DFT results

Calculations on a wurtzite Al0.67Sc0.33N(0001) film sandwiched between two Pt(111) electrodes under short-circuit boundary conditions (8 cation planes thick, ordered alloy with zigzag chains of the rarer cation, fcc Pt strained to fit the film, abrupt single-domain model, with 1 N removed and 1 O added for each outermost cation at its top interface, polarized toward the top interface, planes counted from the interface that the polarization points away from) with r2SCAN+rVV10 (remark: not checked against measurements) yield a density of states at the Fermi level in cation plane 1 of 0.022 per eV per cation, a density of states at the Fermi level in cation plane 2 of 0.0060 per eV per cation, a density of states at the Fermi level in cation plane 3 of 0.00055 per eV per cation, a density of states at the Fermi level in cation plane 4 of 0.00016 per eV per cation, a density of states at the Fermi level in cation plane 5 of 8.8e-05 per eV per cation and a density of states at the Fermi level in cation plane 6 of 0.00031 per eV per cation.
With r2SCAN+rVV10, we obtain for a short-circuited stack of SrO-terminated SrRuO3(001) bottom electrode, tetragonal P4mm PbTiO3 (001) film and Au(001) top electrode (17 cation planes thick, ending in TiO2, cubic perovskite SrRuO3 and fcc Au strained to fit the film, abrupt single-domain model, polarized away from the top interface, reached by spontaneous reversal from the opposite polarity, planes counted from the interface that the polarization points away from) (remark: not checked against measurements; the top electrode is strained by up to 5.7%) a density of states at the Fermi level in cation plane 1 of 0.019 per eV per cation, a density of states at the Fermi level in cation plane 2 of 0.0073 per eV per cation, a density of states at the Fermi level in cation plane 3 of 0.0020 per eV per cation, a density of states at the Fermi level in cation plane 4 of 0.00044 per eV per cation, a density of states at the Fermi level in cation plane 5 of 0.00013 per eV per cation and a density of states at the Fermi level in cation plane 6 of 4.3e-05 per eV per cation.
With r2SCAN+rVV10, we obtain for the short-circuited Mo(110)/Pca2_1-Hf0.5Zr0.5O2(001)/Mo(110) heterostructure (N = 8 cation planes, ordered solid solution, bcc Mo coherently strained to the film, abrupt single-domain slab, polarization measured from cubic Fm-3m fluorite, P along bottom→top, one H atom inserted between cation planes 3 and 4 from the bottom, one H per 79 Å² in-plane, neutral cell, planes indexed from the interface the polarization points away from) (remark: not checked against measurements) a density of states at the Fermi level in cation plane 1 of 0.11 per eV per cation, a density of states at the Fermi level in cation plane 2 of 0.0075 per eV per cation, a density of states at the Fermi level in cation plane 3 of 0.00044 per eV per cation, a density of states at the Fermi level in cation plane 4 of 3.6e-05 per eV per cation, a density of states at the Fermi level in cation plane 5 of 5.9e-05 per eV per cation and a density of states at the Fermi level in cation plane 6 of 0.00071 per eV per cation.
With r2SCAN+rVV10, we obtain for a shorted capacitor of polar (Pca21) ZrO2 (111) between Pd(111) electrodes (6 cation planes thick, fcc Pd strained to fit the film, abrupt single-domain model, polarization counted from cubic fluorite, planes counted from the interface that the polarization points away from) (remark: not checked against measurements) a density of states at the Fermi level in cation plane 1 of 0.032 per eV per cation, a density of states at the Fermi level in cation plane 2 of 0.0020 per eV per cation, a density of states at the Fermi level in cation plane 3 of 0.00011 per eV per cation, a density of states at the Fermi level in cation plane 4 of 0.00013 per eV per cation, a density of states at the Fermi level in cation plane 5 of 0.0022 per eV per cation and a density of states at the Fermi level in cation plane 6 of 0.034 per eV per cation.
Calculations on a wurtzite Al0.67Sc0.33N(0001) film sandwiched between two Al(111) electrodes under short-circuit boundary conditions (8 cation planes thick, ordered alloy with zigzag chains of the rarer cation, fcc Al strained to fit the film, abrupt single-domain model, polarized from bottom to top, with one N vacancy in the outermost layer at the top interface, one per 55 Å², neutral cell, planes counted from the interface that the polarization points away from) with r2SCAN+rVV10 (remark: not checked against measurements; an electrode reconstructed) yield a density of states at the Fermi level in cation plane 1 of 0.036 per eV per cation, a density of states at the Fermi level in cation plane 2 of 0.0041 per eV per cation, a density of states at the Fermi level in cation plane 3 of 0.00062 per eV per cation, a density of states at the Fermi level in cation plane 4 of 0.00018 per eV per cation, a density of states at the Fermi level in cation plane 5 of 0.00036 per eV per cation and a density of states at the Fermi level in cation plane 6 of 0.0018 per eV per cation.